DFT-r2SCAN gives the (201) facet of tetragonal Zr2Rh2In (P4/mbm) an Ead (intact CH4, r2SCAN) of -0.22 eV.
DFT-r2SCAN predicts that the (10-12) facet of trigonal Lu2CuAgPb2 (P3m1) has an Ead (intact CH4, r2SCAN) of -0.26 eV.